With DFT (PBE), we obtain for elpasolite Rb2KScF6 (Fm-3m) a calculated band gap of 6.7 eV.
Calculations on CdZnO2 (P1, #1) (Cm order with 58% unlike pairs) with r2SCAN meta-GGA yield a V/N of 14 Å³ per atom.
With DFT (PBEsol), we obtain for trigonal platinum dibismuthide (P31m, #157) (remark: doubtful: it includes the strain energy of another functional's geometry) a formation energy of -0.2 eV/atom.
Calculations on a sheet of In3GaSe3S with revPBE+D3(BJ) yield a VBM depth below vacuum of 6.0 eV.
With PBE+D3(BJ), we obtain for CsTlBrF2 (Imm2) a calculated band gap of 2.3 eV.
Calculations on Ni2GeSi (Pmc21, #26) (+2.25% shear strain between [010] and [001]) with DFT (PBEsol) yield a calculated band gap of 0.0 eV.
Calculations on Co3Cu (C2/m) with DFT (PBE) yield an average DOS within approximately ±0.2 eV of the Fermi level of 1.012 states/eV per atom, a ⟨vF⟩ of 2.833 10⁵ m/s, a DOS spin polarization near EF of -68.04 % and a largest on-site spin moment of 1.707 μB.
Calculations on Pb2ZnSe3 (P-3m1, #164) with DFT-LDA yield a calculated band gap of 0.0 eV.